Relaxed structures from a DFT study of the etch step (*CH2)Si(CH3)3 + HF(g) → *CH3 + SiF(CH3)3(g) (HF breaking the last Si-C back bond) on α-cristobalite SiO2(101) with 4.9 single silanols per nm²

They can include metastable forms, forms that only their symmetry keeps from distorting, and reference structures, such as a clean host or a free molecule. Many lattices were held, and may come from another functional. Learned potentials proposed many of the starting structures, and made any amorphous part.

A slab (4 C, 1 F, 27 H, 63 O and 33 Si atoms), relaxed in r2SCAN+rVV10 with the first 40 atoms held:
128
Lattice="12.8567 0 0 -2.0524 12.6918 0 0 0 25" pbc="T T F"
H 7.08 2.814 6
H 3.353 5.987 6
H -0.375 9.16 6
H 8.755 12.333 6
H 1.73 0.184 6.474
H 10.859 3.357 6.474
H 7.132 6.53 6.474
H 3.405 9.703 6.474
O 5.86 1.102 7.332
O 2.133 4.275 7.332
O 11.262 7.448 7.332
O 7.535 10.621 7.332
Si 6.589 2.542 7.355
Si 2.862 5.715 7.355
Si -0.866 8.888 7.355
Si 8.264 12.061 7.355
Si 2.254 0.295 7.843
O 9.267 0.518 7.774
Si 11.383 3.467 7.843
O 5.539 3.691 7.774
Si 7.656 6.64 7.843
O 1.812 6.864 7.774
Si 3.929 9.813 7.843
O 10.941 10.037 7.774
O 0 2.816 7.898
O 9.129 5.989 7.898
O 5.402 9.162 7.898
O 1.675 12.335 7.898
Si 5.232 0.017 8.345
O 2.383 1.84 8.29
Si 1.505 3.19 8.345
O 11.512 5.013 8.29
Si 10.634 6.363 8.345
O 7.785 8.186 8.29
Si 6.907 9.536 8.345
O 4.058 11.358 8.29
O 7.806 2.577 8.414
O 4.078 5.75 8.414
O 0.351 8.923 8.414
O 9.481 12.096 8.414
Si 1.643 8.067 8.848
Si 9.108 1.723 8.85
O 10.41 2.677 8.866
Si 5.378 4.893 8.858
O 6.681 5.848 8.868
O 2.958 9.01 8.871
Si 10.779 11.239 8.851
O -0.771 12.191 8.868
O 5.271 0.623 9.838
O 1.548 3.834 9.82
O 10.7 6.991 9.822
O 6.924 10.128 9.854
O 1.365 7.519 10.342
O 10.557 10.68 10.348
O 8.918 1.166 10.351
O 5.182 4.347 10.371
O 0.149 2.108 11.221
O 9.213 5.327 11.224
Si 4.655 0.348 11.302
Si 0.905 3.541 11.263
Si 10.027 6.729 11.256
O 5.505 8.462 11.314
Si 6.304 9.883 11.325
O 1.832 11.61 11.297
O 3.608 1.536 11.632
O -0.144 4.714 11.616
O 9.029 7.953 11.562
O 5.299 11.085 11.697
Si 9.437 1.353 11.874
Si 5.678 4.481 11.909
O 3.374 6.982 11.918
Si 1.897 7.635 11.86
Si 11.092 10.831 11.869
O -0.292 10.181 11.99
O 10.915 0.726 12.052
O 7.167 3.893 12.089
O 9.553 2.913 12.301
Si 4.873 7.384 12.334
O -1.627 12.384 12.313
O 5.819 0.379 12.416
Si 12.459 1.08 12.356
O 2.076 3.556 12.376
Si 8.709 4.288 12.369
O 5.751 6.039 12.383
O 11.176 6.709 12.391
O 2.058 9.17 12.367
Si 1.227 10.568 12.386
O 7.467 9.848 12.452
O 8.419 0.563 12.834
Si 3.377 2.672 12.766
Si -0.374 5.834 12.766
O 0.915 6.809 12.841
Si 8.821 9.013 12.77
O 10.068 10.044 12.838
O 4.668 3.642 12.85
Si 5.098 12.232 12.853
O -0.115 1.726 13.829
O 8.991 4.935 13.837
O 4.852 8.033 13.858
O 1.38 11.168 13.885
H 12.42 2.62 14.006
H 8.747 5.861 13.99
H 4.185 8.723 13.983
H 1.212 12.106 14.039
O 8.689 8.134 14.122
O 3.095 1.937 14.192
O -0.621 5.076 14.184
H 2.161 1.923 14.444
H 11.318 5.101 14.486
C 4.889 11.516 14.517
H 3.879 11.083 14.571
H 5.618 10.708 14.661
H 6.848 2.155 14.756
H 8.021 8.375 14.792
H 5.909 8.285 14.971
H 9.494 0.628 15.424
H 5.301 1.552 15.358
C 6.362 1.655 15.601
F 6.553 8.548 15.64
Si 7.154 0.006 15.98
C 8.982 0.217 16.299
H 6.437 2.324 16.465
H 7.4 11.951 16.542
H 9.158 0.896 17.138
H 3.212 11.755 17.291
C 4.282 11.907 17.461
H 4.727 10.93 17.675
H 4.392 12.525 18.357

A slab (4 C, 1 F, 27 H, 63 O and 33 Si atoms), relaxed in r2SCAN+rVV10 with the first 40 atoms held:
128
Lattice="12.8567 0 0 -2.0524 12.6918 0 0 0 25" pbc="T T F"
H 7.08 2.814 6
H 3.353 5.987 6
H -0.375 9.16 6
H 8.755 12.333 6
H 1.73 0.184 6.474
H 10.859 3.357 6.474
H 7.132 6.53 6.474
H 3.405 9.703 6.474
O 5.86 1.102 7.332
O 2.133 4.275 7.332
O 11.262 7.448 7.332
O 7.535 10.621 7.332
Si 6.589 2.542 7.355
Si 2.862 5.715 7.355
Si -0.866 8.888 7.355
Si 8.264 12.061 7.355
Si 2.254 0.295 7.843
O 9.267 0.518 7.774
Si 11.383 3.467 7.843
O 5.539 3.691 7.774
Si 7.656 6.64 7.843
O 1.812 6.864 7.774
Si 3.929 9.813 7.843
O 10.941 10.037 7.774
O 0 2.816 7.898
O 9.129 5.989 7.898
O 5.402 9.162 7.898
O 1.675 12.335 7.898
Si 5.232 0.017 8.345
O 2.383 1.84 8.29
Si 1.505 3.19 8.345
O 11.512 5.013 8.29
Si 10.634 6.363 8.345
O 7.785 8.186 8.29
Si 6.907 9.536 8.345
O 4.058 11.358 8.29
O 7.806 2.577 8.414
O 4.078 5.75 8.414
O 0.351 8.923 8.414
O 9.481 12.096 8.414
Si 9.106 1.723 8.849
Si 10.777 11.241 8.85
O 10.41 2.676 8.866
Si 5.377 4.891 8.851
O 6.681 5.846 8.868
Si 1.65 8.065 8.858
O 2.955 9.019 8.867
O -0.772 12.19 8.869
O 5.273 0.635 9.833
O 1.552 3.827 9.823
O 10.669 7.001 9.825
O 6.917 10.157 9.838
O 5.17 4.297 10.34
O 8.909 1.168 10.351
O 1.447 7.505 10.362
O 10.539 10.694 10.352
O 0.117 2.143 11.241
O 9.215 5.322 11.231
Si 4.635 0.38 11.289
Si 0.9 3.564 11.267
Si 10.01 6.733 11.265
O 5.509 8.48 11.287
Si 6.278 9.907 11.3
O 1.784 11.66 11.279
O 3.605 1.586 11.607
O -0.131 4.758 11.598
O 8.981 7.928 11.611
O 5.275 11.111 11.675
Si 9.418 1.353 11.875
Si 5.686 4.477 11.864
Si 1.942 7.675 11.898
Si 11.074 10.859 11.869
O 7.164 3.854 12.049
O -0.317 10.212 12.001
O 10.894 0.718 12.056
O 3.417 7.051 12.084
O 9.561 2.913 12.301
O 5.808 6.04 12.255
O 2.033 9.227 12.337
O -1.655 12.409 12.329
O 5.788 0.399 12.416
Si 12.429 1.105 12.364
O 2.059 3.568 12.393
Si 8.693 4.271 12.355
O 11.171 6.734 12.389
Si 4.958 7.413 12.383
O 7.463 9.905 12.409
Si 1.207 10.612 12.378
O 8.389 0.579 12.838
Si 3.383 2.705 12.757
O 4.665 3.686 12.84
Si -0.363 5.873 12.753
O 0.915 6.853 12.847
Si 8.791 9.051 12.759
O 10.052 10.064 12.846
Si 5.069 12.248 12.833
O -0.17 1.754 13.844
O 8.945 4.915 13.834
O 5.105 8.016 13.882
O 1.347 11.227 13.871
H -0.418 2.68 13.976
H 8.637 5.816 13.998
H 1.242 12.176 14.012
O 3.135 1.953 14.182
O -0.624 5.095 14.164
H 6 8.102 14.231
O 8.567 8.248 14.157
H 11.306 5.101 14.437
H 8.493 11.85 14.395
H 2.21 1.955 14.461
H 3.968 10.865 14.512
C 4.86 11.497 14.49
H 5.721 10.874 14.743
H -1.263 11.083 14.949
H 8.842 8.69 14.979
H 4.753 12.269 15.257
H 10.772 0.575 15.412
C 8.478 12.199 15.433
H 7.456 12.097 15.808
H -1.149 12.547 15.926
C -1.416 11.485 15.953
F 9.321 9.692 16.333
Si 9.684 11.285 16.497
H -0.717 10.978 16.623
C 9.449 11.659 18.297
H 11.739 0.014 18.508
H 8.416 11.483 18.609
H 10.102 11.04 18.92

A slab (4 C, 1 F, 27 H, 63 O and 33 Si atoms), relaxed in r2SCAN+rVV10 with the first 40 atoms held:
128
Lattice="12.8567 0 0 -2.0524 12.6918 0 0 0 25" pbc="T T F"
H 7.08 2.814 6
H 3.353 5.987 6
H -0.375 9.16 6
H 8.755 12.333 6
H 1.73 0.184 6.474
H 10.859 3.357 6.474
H 7.132 6.53 6.474
H 3.405 9.703 6.474
O 5.86 1.102 7.332
O 2.133 4.275 7.332
O 11.262 7.448 7.332
O 7.535 10.621 7.332
Si 6.589 2.542 7.355
Si 2.862 5.715 7.355
Si -0.866 8.888 7.355
Si 8.264 12.061 7.355
Si 2.254 0.295 7.843
O 9.267 0.518 7.774
Si 11.383 3.467 7.843
O 5.539 3.691 7.774
Si 7.656 6.64 7.843
O 1.812 6.864 7.774
Si 3.929 9.813 7.843
O 10.941 10.037 7.774
O 0 2.816 7.898
O 9.129 5.989 7.898
O 5.402 9.162 7.898
O 1.675 12.335 7.898
Si 5.232 0.017 8.345
O 2.383 1.84 8.29
Si 1.505 3.19 8.345
O 11.512 5.013 8.29
Si 10.634 6.363 8.345
O 7.785 8.186 8.29
Si 6.907 9.536 8.345
O 4.058 11.358 8.29
O 7.806 2.577 8.414
O 4.078 5.75 8.414
O 0.351 8.923 8.414
O 9.481 12.096 8.414
Si 9.108 1.723 8.848
Si 1.643 8.067 8.848
O 10.41 2.677 8.864
Si 5.378 4.893 8.858
O 6.681 5.848 8.866
O 2.958 9.01 8.871
Si 10.779 11.239 8.852
O -0.771 12.19 8.866
O 5.276 0.62 9.84
O 1.551 3.829 9.822
O 10.703 6.991 9.821
O 6.916 10.13 9.854
O 8.92 1.164 10.346
O 1.364 7.516 10.341
O 10.557 10.68 10.349
O 5.184 4.348 10.371
O 0.154 2.102 11.228
O 9.224 5.319 11.221
Si 4.662 0.34 11.304
Si 0.912 3.534 11.267
Si 10.033 6.724 11.255
O 5.518 8.449 11.311
Si 6.306 9.875 11.329
O 1.837 11.602 11.289
O 3.614 1.527 11.633
O -0.135 4.71 11.618
O 9.031 7.943 11.564
O 5.29 11.061 11.725
Si 9.442 1.349 11.866
Si 5.683 4.477 11.909
O 3.379 6.977 11.908
Si 1.901 7.63 11.857
Si 11.097 10.825 11.868
O 10.918 0.718 12.045
O -0.286 10.178 11.981
O 7.173 3.891 12.082
O 9.559 2.908 12.3
Si 4.875 7.378 12.332
O -1.625 12.378 12.317
O 5.819 0.363 12.425
Si 12.459 1.073 12.36
O 2.084 3.545 12.379
Si 8.715 4.283 12.367
O 5.753 6.033 12.391
O 11.185 6.706 12.388
O 2.063 9.165 12.364
O 7.477 9.846 12.448
Si 1.232 10.563 12.381
O 8.421 0.556 12.815
Si 3.385 2.662 12.768
O 4.675 3.635 12.848
Si -0.367 5.83 12.767
O 0.923 6.804 12.842
Si 8.827 9.006 12.769
O 10.078 10.031 12.836
Si 5.103 12.226 12.867
O -0.128 1.715 13.836
O 8.994 4.932 13.835
O 4.844 8.036 13.852
O 1.386 11.163 13.88
H 12.412 2.61 14.016
H 8.748 5.857 13.991
H 4.165 8.714 13.975
H 1.223 12.102 14.035
O 8.69 8.128 14.122
O 3.115 1.928 14.196
O -0.62 5.072 14.184
H 2.187 1.924 14.466
H 11.319 5.096 14.485
H 6.975 2.206 14.582
C 4.936 11.572 14.563
H 5.641 10.743 14.713
H 3.917 11.184 14.697
H 8.021 8.369 14.791
H 5.903 8.285 14.97
H 9.663 0.661 15.174
H 5.484 1.71 15.387
C 6.569 1.789 15.509
F 6.551 8.538 15.638
Si 7.346 0.142 15.932
C 9.2 0.315 16.102
H 6.759 2.515 16.306
H 7.608 12.05 16.369
H 9.452 1.031 16.89
H 3.493 12.055 17.46
C 4.579 12.174 17.528
H 5.006 11.197 17.775
H 6.838 0.157 18.364

A slab (4 C, 1 F, 27 H, 63 O and 33 Si atoms), relaxed in r2SCAN+rVV10 with the first 40 atoms held:
128
Lattice="12.8567 0 0 -2.0524 12.6918 0 0 0 25" pbc="T T F"
H 7.08 2.814 6
H 3.353 5.987 6
H -0.375 9.16 6
H 8.755 12.333 6
H 1.73 0.184 6.474
H 10.859 3.357 6.474
H 7.132 6.53 6.474
H 3.405 9.703 6.474
O 5.86 1.102 7.332
O 2.133 4.275 7.332
O 11.262 7.448 7.332
O 7.535 10.621 7.332
Si 6.589 2.542 7.355
Si 2.862 5.715 7.355
Si -0.866 8.888 7.355
Si 8.264 12.061 7.355
Si 2.254 0.295 7.843
O 9.267 0.518 7.774
Si 11.383 3.467 7.843
O 5.539 3.691 7.774
Si 7.656 6.64 7.843
O 1.812 6.864 7.774
Si 3.929 9.813 7.843
O 10.941 10.037 7.774
O 0 2.816 7.898
O 9.129 5.989 7.898
O 5.402 9.162 7.898
O 1.675 12.335 7.898
Si 5.232 0.017 8.345
O 2.383 1.84 8.29
Si 1.505 3.19 8.345
O 11.512 5.013 8.29
Si 10.634 6.363 8.345
O 7.785 8.186 8.29
Si 6.907 9.536 8.345
O 4.058 11.358 8.29
O 7.806 2.577 8.414
O 4.078 5.75 8.414
O 0.351 8.923 8.414
O 9.481 12.096 8.414
Si 9.112 1.723 8.847
Si 10.776 11.239 8.848
O 10.409 2.682 8.862
Si 5.379 4.89 8.853
O 6.679 5.849 8.864
Si 1.651 8.063 8.85
O 2.95 9.025 8.869
O -0.769 12.185 8.869
O 1.536 3.866 9.802
O 10.678 7.024 9.814
O 6.911 10.173 9.828
O 5.213 0.597 9.861
O 8.966 1.15 10.344
O 5.203 4.29 10.344
O 1.458 7.466 10.341
O 10.53 10.671 10.34
O 0.207 2.126 11.226
Si 0.898 3.591 11.249
O 9.202 5.366 11.198
Si 9.999 6.772 11.25
O 5.44 8.573 11.297
Si 6.256 9.974 11.29
Si 4.644 0.446 11.365
O 1.761 11.742 11.494
O -0.185 4.744 11.588
O 8.988 7.981 11.588
O 5.285 11.209 11.641
O 3.64 1.67 11.695
Si 9.479 1.398 11.861
Si 5.709 4.543 11.865
Si 1.947 7.637 11.874
Si 11.052 10.842 11.859
O -0.341 10.16 11.985
O 10.953 0.788 12.114
O 7.176 3.914 12.114
O 3.423 7.042 12.104
O 9.594 2.971 12.217
O 5.848 6.122 12.161
O 2.075 3.7 12.344
Si 8.717 4.319 12.343
O 2.038 9.206 12.272
O -1.616 12.392 12.273
Si 12.509 1.113 12.372
O 11.159 6.766 12.381
Si 4.962 7.456 12.374
O 7.444 9.965 12.394
Si 1.168 10.551 12.382
O 5.834 0.474 12.451
Si -0.395 5.873 12.733
O 8.438 0.644 12.818
Si 3.374 2.843 12.791
O 0.894 6.851 12.823
Si 8.747 9.084 12.751
O 10.03 10.073 12.85
Si 5.121 12.311 12.844
O 4.663 3.818 12.863
O -0.106 1.81 13.825
O 8.939 5.016 13.803
O 5.132 8.013 13.888
O 1.216 11.047 13.966
H 0.817 1.842 14.132
O 2.92 2.249 14.225
H 9.84 4.957 14.155
O -0.755 5.159 14.153
H 6.037 8.088 14.219
O 8.412 8.341 14.161
H -0.382 4.284 14.316
H 8.719 7.432 14.264
H 5.466 10.571 14.481
C 5.006 11.567 14.508
H 0.963 10.369 14.602
H 3.472 1.605 14.707
H 10.113 0.049 14.79
H 3.953 11.409 14.767
H 1.782 12.213 14.788
H 7.706 2.139 14.893
F 4.157 0.219 15.374
C 7.686 12.351 15.74
C 7.382 1.656 15.819
H 7.97 11.295 15.802
H 6.294 1.754 15.885
Si 5.832 12.547 15.897
H 10.261 0.187 16.545
H 7.815 2.215 16.654
C 5.268 11.825 17.528
H 5.509 10.76 17.597
H 4.186 11.931 17.649
H 5.747 12.329 18.373

A slab (4 C, 1 F, 27 H, 63 O and 33 Si atoms), relaxed in r2SCAN+rVV10 with the first 40 atoms held:
128
Lattice="12.8567 0 0 -2.0524 12.6918 0 0 0 25" pbc="T T F"
H 7.08 2.814 6
H 3.353 5.987 6
H -0.375 9.16 6
H 8.755 12.333 6
H 1.73 0.184 6.474
H 10.859 3.357 6.474
H 7.132 6.53 6.474
H 3.405 9.703 6.474
O 5.86 1.102 7.332
O 2.133 4.275 7.332
O 11.262 7.448 7.332
O 7.535 10.621 7.332
Si 6.589 2.542 7.355
Si 2.862 5.715 7.355
Si -0.866 8.888 7.355
Si 8.264 12.061 7.355
Si 2.254 0.295 7.843
O 9.267 0.518 7.774
Si 11.383 3.467 7.843
O 5.539 3.691 7.774
Si 7.656 6.64 7.843
O 1.812 6.864 7.774
Si 3.929 9.813 7.843
O 10.941 10.037 7.774
O 0 2.816 7.898
O 9.129 5.989 7.898
O 5.402 9.162 7.898
O 1.675 12.335 7.898
Si 5.232 0.017 8.345
O 2.383 1.84 8.29
Si 1.505 3.19 8.345
O 11.512 5.013 8.29
Si 10.634 6.363 8.345
O 7.785 8.186 8.29
Si 6.907 9.536 8.345
O 4.058 11.358 8.29
O 7.806 2.577 8.414
O 4.078 5.75 8.414
O 0.351 8.923 8.414
O 9.481 12.096 8.414
Si 9.112 1.723 8.847
Si 1.649 8.062 8.849
Si 10.775 11.239 8.847
O 10.41 2.682 8.863
Si 5.379 4.891 8.855
O 6.68 5.849 8.864
O 2.949 9.024 8.869
O -0.769 12.184 8.87
O 1.541 3.866 9.802
O 10.686 7.023 9.813
O 6.902 10.174 9.831
O 5.215 0.595 9.86
O 8.969 1.15 10.345
O 5.205 4.297 10.349
O 1.449 7.457 10.334
O 10.526 10.67 10.338
O 0.241 2.106 11.225
O 9.225 5.346 11.189
Si 10.015 6.757 11.249
Si 0.915 3.579 11.253
O 5.469 8.55 11.303
Si 6.271 9.958 11.304
Si 4.659 0.435 11.368
O 1.792 11.722 11.504
O -0.177 4.718 11.601
O 8.996 7.958 11.59
O 3.645 1.647 11.707
O 5.291 11.176 11.692
Si 9.499 1.387 11.857
Si 5.722 4.531 11.871
Si 1.956 7.614 11.862
Si 11.066 10.826 11.851
O -0.325 10.144 11.95
O 10.977 0.779 12.093
O 7.192 3.903 12.099
O 3.435 7.014 12.062
O 9.61 2.958 12.224
O 5.859 6.106 12.193
O 2.097 3.695 12.342
Si 8.733 4.306 12.338
O 2.054 9.181 12.265
O -1.598 12.372 12.28
O 5.858 0.475 12.443
Si 12.53 1.098 12.369
O 11.177 6.754 12.377
Si 4.963 7.439 12.374
O 7.472 9.951 12.393
Si 1.181 10.523 12.369
Si -0.383 5.857 12.737
O 8.472 0.625 12.822
Si 3.387 2.827 12.796
O 0.913 6.828 12.821
Si 8.769 9.063 12.753
O 10.057 10.047 12.847
O 4.684 3.791 12.866
Si 5.138 12.315 12.863
O -0.096 1.794 13.823
O 8.946 5.013 13.794
O 5.072 8.01 13.886
O 1.203 11 13.959
H 0.825 1.832 14.133
O 2.924 2.239 14.231
H 9.844 4.954 14.153
O -0.75 5.158 14.161
H 8.71 7.397 14.247
H 5.96 8.121 14.248
O 8.445 8.322 14.165
H -0.368 4.29 14.342
H 7.256 2.307 14.556
H 0.921 10.322 14.582
C 5.015 11.663 14.563
H 3.45 1.564 14.699
H 5.729 10.834 14.659
H 4.022 11.236 14.736
H 1.737 12.15 14.782
H 9.845 0.56 15.158
F 4.09 0.167 15.371
C 6.881 1.946 15.518
H 5.79 1.994 15.489
Si 7.496 0.225 15.921
C 9.359 0.263 16.093
H 7.22 2.651 16.284
H 7.702 11.975 16.377
H 9.662 0.978 16.865
H 3.585 12.31 17.443
C 4.675 12.334 17.523
H 5.018 11.328 17.785
H 6.988 0.308 18.352

A slab (4 C, 1 F, 27 H, 63 O and 33 Si atoms), relaxed in r2SCAN+rVV10 with the first 40 atoms held:
128
Lattice="12.8567 0 0 -2.0524 12.6918 0 0 0 25" pbc="T T F"
H 7.08 2.814 6
H 3.353 5.987 6
H -0.375 9.16 6
H 8.755 12.333 6
H 1.73 0.184 6.474
H 10.859 3.357 6.474
H 7.132 6.53 6.474
H 3.405 9.703 6.474
O 5.86 1.102 7.332
O 2.133 4.275 7.332
O 11.262 7.448 7.332
O 7.535 10.621 7.332
Si 6.589 2.542 7.355
Si 2.862 5.715 7.355
Si -0.866 8.888 7.355
Si 8.264 12.061 7.355
Si 2.254 0.295 7.843
O 9.267 0.518 7.774
Si 11.383 3.467 7.843
O 5.539 3.691 7.774
Si 7.656 6.64 7.843
O 1.812 6.864 7.774
Si 3.929 9.813 7.843
O 10.941 10.037 7.774
O 0 2.816 7.898
O 9.129 5.989 7.898
O 5.402 9.162 7.898
O 1.675 12.335 7.898
Si 5.232 0.017 8.345
O 2.383 1.84 8.29
Si 1.505 3.19 8.345
O 11.512 5.013 8.29
Si 10.634 6.363 8.345
O 7.785 8.186 8.29
Si 6.907 9.536 8.345
O 4.058 11.358 8.29
O 7.806 2.577 8.414
O 4.078 5.75 8.414
O 0.351 8.923 8.414
O 9.481 12.096 8.414
Si 9.108 1.723 8.848
Si 1.643 8.067 8.847
O 10.41 2.677 8.865
Si 5.378 4.893 8.858
O 6.681 5.848 8.867
O 2.958 9.009 8.871
Si 10.779 11.239 8.851
O -0.771 12.191 8.867
O 5.276 0.622 9.838
O 1.551 3.829 9.822
O 10.7 6.991 9.822
O 6.917 10.131 9.854
O 8.92 1.163 10.347
O 1.363 7.516 10.34
O 10.558 10.679 10.348
O 5.185 4.349 10.371
O 0.15 2.104 11.227
O 9.223 5.32 11.225
Si 4.659 0.343 11.301
Si 0.909 3.535 11.266
Si 10.032 6.725 11.257
O 5.517 8.453 11.311
Si 6.307 9.878 11.329
O 1.837 11.604 11.289
O 3.611 1.53 11.63
O -0.137 4.711 11.617
O 9.03 7.944 11.567
O 5.291 11.064 11.724
Si 9.441 1.347 11.868
Si 5.683 4.479 11.91
O 3.379 6.977 11.904
Si 1.901 7.63 11.856
Si 11.097 10.826 11.867
O 10.917 0.718 12.049
O -0.286 10.178 11.981
O 7.172 3.892 12.088
O 9.558 2.907 12.3
Si 4.874 7.38 12.33
O -1.623 12.379 12.313
O 5.819 0.37 12.42
Si 12.46 1.073 12.359
O 2.08 3.546 12.379
Si 8.716 4.282 12.369
O 5.752 6.035 12.391
O 11.184 6.707 12.389
O 2.064 9.164 12.363
O 7.476 9.848 12.45
Si 1.233 10.564 12.38
O 8.421 0.555 12.821
Si 3.383 2.664 12.766
O 4.672 3.638 12.848
Si -0.368 5.831 12.767
O 0.924 6.804 12.842
Si 8.826 9.009 12.772
O 10.077 10.035 12.836
Si 5.099 12.229 12.865
O -0.123 1.713 13.835
O 9.001 4.926 13.838
O 4.837 8.036 13.851
O 1.388 11.164 13.878
H 12.417 2.608 14.015
H 8.751 5.849 13.998
H 4.161 8.718 13.968
H 1.227 12.104 14.031
O 8.69 8.137 14.128
O 3.112 1.928 14.193
O -0.618 5.072 14.185
H 2.182 1.917 14.457
H 11.319 5.091 14.481
H 6.978 2.199 14.603
C 4.911 11.568 14.556
H 5.61 10.735 14.708
H 3.889 11.182 14.67
H 8.011 8.37 14.789
H 5.891 8.281 14.965
H 9.641 0.61 15.237
H 5.468 1.71 15.377
C 6.551 1.779 15.52
F 6.541 8.531 15.634
Si 7.303 0.121 15.943
C 9.155 0.271 16.156
H 6.733 2.499 16.325
H 7.542 11.999 16.432
H 9.401 0.985 16.948
H 3.407 12.033 17.419
C 4.492 12.14 17.514
H 4.904 11.154 17.754
H 6.741 0.107 18.365

A slab (1 C, 18 H, 63 O and 32 Si atoms), relaxed in r2SCAN+rVV10 with the first 40 atoms held:
114
Lattice="12.8567 0 0 -2.0524 12.6918 0 0 0 25" pbc="T T F"
H 7.08 2.814 6
H 3.353 5.987 6
H -0.375 9.16 6
H 8.755 12.333 6
H 1.73 0.184 6.474
H 10.859 3.357 6.474
H 7.132 6.53 6.474
H 3.405 9.703 6.474
O 5.86 1.102 7.332
O 2.133 4.275 7.332
O 11.262 7.448 7.332
O 7.535 10.621 7.332
Si 6.589 2.542 7.355
Si 2.862 5.715 7.355
Si -0.866 8.888 7.355
Si 8.264 12.061 7.355
Si 2.254 0.295 7.843
O 9.267 0.518 7.774
Si 11.383 3.467 7.843
O 5.539 3.691 7.774
Si 7.656 6.64 7.843
O 1.812 6.864 7.774
Si 3.929 9.813 7.843
O 10.941 10.037 7.774
O 0 2.816 7.898
O 9.129 5.989 7.898
O 5.402 9.162 7.898
O 1.675 12.335 7.898
Si 5.232 0.017 8.345
O 2.383 1.84 8.29
Si 1.505 3.19 8.345
O 11.512 5.013 8.29
Si 10.634 6.363 8.345
O 7.785 8.186 8.29
Si 6.907 9.536 8.345
O 4.058 11.358 8.29
O 7.806 2.577 8.414
O 4.078 5.75 8.414
O 0.351 8.923 8.414
O 9.481 12.096 8.414
Si 9.106 1.722 8.848
Si 10.778 11.241 8.848
O 10.409 2.677 8.865
Si 5.376 4.891 8.851
O 6.681 5.846 8.867
Si 1.65 8.065 8.858
O 2.955 9.018 8.867
O -0.772 12.19 8.868
O 5.276 0.635 9.832
O 1.551 3.829 9.822
O 10.667 7.003 9.825
O 6.918 10.151 9.842
O 8.914 1.159 10.347
O 5.172 4.304 10.343
O 10.544 10.686 10.347
O 1.442 7.503 10.359
O 0.119 2.145 11.239
O 9.215 5.323 11.232
Si 4.644 0.38 11.291
Si 0.903 3.564 11.268
Si 10.014 6.731 11.267
O 5.507 8.475 11.291
Si 6.278 9.9 11.304
O 1.799 11.657 11.282
O 3.612 1.585 11.61
O -0.129 4.759 11.602
O 8.987 7.928 11.622
O 5.285 11.108 11.687
Si 9.433 1.345 11.868
Si 5.689 4.478 11.867
Si 1.944 7.669 11.894
Si 11.097 10.859 11.857
O 10.906 0.707 12.047
O 7.168 3.852 12.044
O -0.299 10.201 11.981
O 3.416 7.031 12.065
O 9.576 2.909 12.28
Si 8.699 4.259 12.346
O 5.813 6.04 12.268
O 2.05 9.221 12.331
O -1.628 12.41 12.301
O 5.8 0.398 12.416
Si 12.441 1.096 12.358
O 2.066 3.569 12.39
O 11.174 6.733 12.391
Si 4.949 7.407 12.382
O 7.459 9.882 12.42
Si 1.22 10.605 12.376
O 8.402 0.583 12.835
Si 3.387 2.704 12.76
O 4.67 3.685 12.841
Si -0.358 5.873 12.758
O 0.917 6.855 12.848
Si 8.81 9.069 12.752
O 10.072 10.07 12.839
Si 5.081 12.253 12.84
O -0.154 1.723 13.842
O 8.956 4.888 13.833
O 5.055 8.017 13.881
O 1.345 11.214 13.872
H 12.423 2.633 14.009
H 8.589 5.761 14.018
H 1.259 12.164 14.012
O 3.145 1.955 14.186
O -0.62 5.107 14.174
H 5.931 8.19 14.238
O 8.601 8.304 14.186
H 11.305 5.076 14.427
H 2.223 1.94 14.472
H 4.095 10.777 14.52
C 4.891 11.525 14.509
H 5.821 11.044 14.823
H 9.142 8.599 14.923
H 4.644 12.298 15.241
